First-principles data

Task: estimate the mTASK result for Zr6Ga2CN [C2/m] (1 + 1 superlattice).
Answer: density of states within about 0.4 eV of the Fermi energy 0.500 states/eV per atom

Q: What does HSE12s give for Ni2Al [I4/mcm]?
A: The density of states within about 0.4 eV of the Fermi energy is 0.354 states/eV per atom.

Q: What does DFT-PBEsol give for monoclinic V2Rh [C2/m, monoclinic]?
A: The density of states within about 0.4 eV of the Fermi energy is 1.050 states/eV per atom, the G_Hill is 81.81 GPa, the modulus of elasticity (Hill average) is 219.5 GPa, the νH is 0.342, the vL (polycrystal) is 6.274 km s⁻¹ and the aggregate shear-wave velocity VS is 3.077 km s⁻¹.

Q: What does DFT-r2SCAN give for cubic NbCoNi4 [F-43m, cubic]?
A: The density of states within about 0.4 eV of the Fermi energy is 0.708 states/eV per atom, the spin polarisation near the Fermi level is -22.90 % and the maximum spin magnetic moment on a single atom is 1.797 Bohr magnetons.

Task: estimate the TM result for orthorhombic PbCu2O3 [Pmmn, orthorhombic].
Answer: density of states within about 0.4 eV of the Fermi energy 0.338 states/eV per atom

Q: What does DFT-r2SCAN give for orthorhombic ZrTiTa2V4Ge4 [Pmm2, orthorhombic] (2/2 superlattice)?
A: The density of states within about 0.4 eV of the Fermi energy is 0.468 states/eV per atom.

Q: What does DFT-PBEsol give for V2Cr2GaSnC2 [P3m1] (1 + 1 superlattice)?
A: The density of states within about 0.4 eV of the Fermi energy is 0.845 states/eV per atom, the spin polarisation near the Fermi level is 1.44 % and the maximum spin magnetic moment on a single atom is 0.310 Bohr magnetons.

Task: estimate the DFT (LDA) result for tetragonal Zr2Ti2Mn3Rh [P4/mmm, tetragonal] (4/4 superlattice).
Answer: density of states within about 0.4 eV of the Fermi energy 1.127 states/eV per atom and spin polarisation near the Fermi level -30.26 %

Q: What does rSCAN give for orthorhombic ordered Hf1.5Ti1.5Al [Pmm2, orthorhombic] (1/1 superlattice)?
A: The density of states within about 0.4 eV of the Fermi energy is 0.862 states/eV per atom.

Task: estimate the DFT-PBEsol result for tetragonal TiNi2Si2 [I4/mmm, tetragonal].
Answer: density of states within about 0.4 eV of the Fermi energy 0.680 states/eV per atom

Q: What does LDA+SOC give for tetragonal AuAlSn [P4_2/mmc, tetragonal] (1/1 superlattice)?
A: The density of states within about 0.4 eV of the Fermi energy is 0.292 states/eV per atom.

Q: What does vdW-DF give for 1T-NbSe2 [P-3m1]?
A: The density of states within about 0.4 eV of the Fermi energy is 0.556 states/eV per atom.

Task: estimate the DFT-PBEsol result for tetragonal MnFeNi4GaSi [P4/mmm, tetragonal] (3/3 superlattice).
Answer: density of states within about 0.4 eV of the Fermi energy 0.762 states/eV per atom, spin polarisation near the Fermi level -38.69 % and maximum spin magnetic moment on a single atom 3.197 Bohr magnetons

Q: What does DFT-PBEsol give for trigonal Ir3PtCo2 [P3m1, trigonal]?
A: The density of states within about 0.4 eV of the Fermi energy is 1.117 states/eV per atom, the spin polarisation near the Fermi level is -11.78 % and the maximum spin magnetic moment on a single atom is 1.859 Bohr magnetons.

Task: estimate the optB88-vdW result for trigonal Mg2Au4AlGa [P-3m1, trigonal] (1/1 superlattice).
Answer: density of states within about 0.4 eV of the Fermi energy 0.225 states/eV per atom

Task: estimate the BEEF-vdW result for L12 TiIr3.
Answer: density of states within about 0.4 eV of the Fermi energy 0.746 states/eV per atom

Q: What does r2SCAN-L give for tetragonal ordered Cr4In0.5Ga0.5 [P4/m, tetragonal] (1/1 superlattice) (remark: not the ground state; doubtful)?
A: The density of states within about 0.4 eV of the Fermi energy is 0.750 states/eV per atom.

Q: What does DFT-PBEsol give for hexagonal BaHgGe [P6_3/mmc, hexagonal]?
A: The density of states within about 0.4 eV of the Fermi energy is 0.352 states/eV per atom.

Task: estimate the MS2 result for monoclinic W4BC [P2/c, monoclinic] (1/1 superlattice).
Answer: density of states within about 0.4 eV of the Fermi energy 0.436 states/eV per atom

Task: estimate the DFT-r2SCAN result for tetragonal Ti2C [I4_1/amd, tetragonal].
Answer: density of states within about 0.4 eV of the Fermi energy 0.675 states/eV per atom

Q: What does vdW-DF2 give for tetragonal FeCo2Ir2ZnGa2 [P4/mmm, tetragonal] (2/2 superlattice)?
A: The density of states within about 0.4 eV of the Fermi energy is 0.505 states/eV per atom, the spin polarisation near the Fermi level is -2.61 % and the maximum spin magnetic moment on a single atom is 2.723 Bohr magnetons.

Task: estimate the r2SCAN-L result for L12 PtCo3.
Answer: density of states within about 0.4 eV of the Fermi energy 1.040 states/eV per atom, spin polarisation near the Fermi level -67.31 % and maximum spin magnetic moment on a single atom 1.792 Bohr magnetons

Q: What does DFT-HSE06 give for tetragonal Ti6ZnSn [P4/mmm, tetragonal] (1/1 superlattice)?
A: The density of states within about 0.4 eV of the Fermi energy is 0.836 states/eV per atom.

Q: What does v2-sregTM give for Hf6MnInBi [P-6]?
A: The density of states within about 0.4 eV of the Fermi energy is 0.930 states/eV per atom.